Computed values

When a surface Zr atom (bonded to 6 O, and to N of the adsorbate; 0.8 Å below the adsorbate-free surface's top heavy atom; one of 2 alike) beside intact adsorbed Hf(NEtMe)4 on clean monoclinic ZrO2(-111) slab (surface coverage 0.75 nm⁻²) is calculated with HSE06 ΔSCF on r2SCAN+rVV10 geometries (remark: its lab check passed, but had no case like this; less sure for a transition metal in a compound), the binding energy offset of the zirconium 3d5/2 photoemission peak from the substrate's own peak is -0.30 eV.